Calculated properties

- NbWS$_4$ (space group P-6m2), uniaxially strained by +2% along [11-20], zero transverse strain: GFN1-xTB (tight binding) density of states within about 0.2 eV of the Fermi level 0.760 states/eV per atom, energy relative to the unstrained cell 3.255 meV/atom, uniaxial stress, positive in tension 2.871 GPa
- HgTe (space group P63/mmc): GGA-PBEsol (remark: doubtful) density of states within about 0.2 eV of the Fermi level 0.358 states/eV per atom
- Nb$_3$Si (space group Pm-3m): GGA-PBE density of states within about 0.2 eV of the Fermi level 1.056 states/eV per atom
- SnReSe4 (space group P-6m2), +2.4% shear strain between [11-20] and [1-100]: optB88-vdW density of states within about 0.2 eV of the Fermi level 0.561 states/eV per atom, energy relative to the unstrained cell 1.024 meV/atom, shear stress 0.573 GPa
- TiHfGe$_2$Si$_2$ (space group C2): DFT-LDA density of states within about 0.2 eV of the Fermi level 0.352 states/eV per atom
- AuIn$_2$Sn$_2$ (space group I4mm): optB88-vdW density of states within about 0.2 eV of the Fermi level 0.453 states/eV per atom
- PdNi$_3$Si$_4$ (space group Pm): rSCAN density of states within about 0.2 eV of the Fermi level 0.261 states/eV per atom
- TiFePt$_3$Ni$_3$ (space group P-4m2): GGA-PBE density of states within about 0.2 eV of the Fermi level 0.530 states/eV per atom, spin polarisation near the Fermi level -67.06 %, largest spin moment on one atom 3.232 μB
- NbWS2Te2 (space group P-6m2): DFT-LDA density of states within about 0.2 eV of the Fermi level 0.763 states/eV per atom
- TaWC$_2$ (space group P4/mmm): r²SCAN density of states within about 0.2 eV of the Fermi level 0.385 states/eV per atom, mean Fermi velocity 8.688 10⁵ m/s, shear modulus (Hill average) 215.0 GPa, Young's modulus (Hill average) 538.0 GPa, elastic constant C11 631.1 GPa, elastic constant C12 274.5 GPa
- TiW2Se6 (space group R-3): rev-vdW-DF2 density of states within about 0.2 eV of the Fermi level 0.423 states/eV per atom
- ZnAl (space group R-3m), in the CdAl lattice: optB88-vdW density of states within about 0.2 eV of the Fermi level 0.424 states/eV per atom, mean Fermi velocity 12.49 10⁵ m/s
- NbMoN$_2$ (space group P-6m2): r²SCAN density of states within about 0.2 eV of the Fermi level 0.499 states/eV per atom, mean Fermi velocity 3.700 10⁵ m/s
- awaruite (Ni$_3$Fe): GGA-PBEsol density of states within about 0.2 eV of the Fermi level 0.748 states/eV per atom, spin polarisation near the Fermi level -59.90 %, largest spin moment on one atom 2.832 μB [expt.: ordered moment = 2.97 μB (Cu3Au type (L1_2), for Fe, 298 K, neutron diffraction and magnetization)]
- hexagonal VB$_2$, under uniaxial strain of +1.6% in the [1-100] direction: r²SCAN density of states within about 0.2 eV of the Fermi level 0.384 states/eV per atom, mean Fermi velocity 5.064 10⁵ m/s, energy relative to the unstrained cell 3.798 meV/atom, uniaxial stress, positive in tension 10.05 GPa
- NbTiC (space group P3m1): GGA-PBEsol density of states within about 0.2 eV of the Fermi level 1.017 states/eV per atom, mean Fermi velocity 2.510 10⁵ m/s